Within r2SCAN+rVV10, a shorted capacitor of tetragonal (P4mm) KNbO3 (001) between Au(001) electrodes (17 cation planes thick, ending in KO, fcc Au strained to fit the film, abrupt single-domain model, at the interface that the polarization points away from) (remark: not checked against measurements) is found to have a number of contacts per unit area between film O and electrode Au atoms of 6.3 per nm², a minimum O(film)–Au(electrode) interatomic distance d_min of 2.06 Å, an avg. contact length, film O to electrode Au of 2.06 Å, a number of contacts per unit area between film K and electrode Au atoms of 31.7 per nm², a minimum K(film)–Au(electrode) interatomic distance d_min of 2.94 Å and an avg. contact length, film K to electrode Au of 3.50 Å.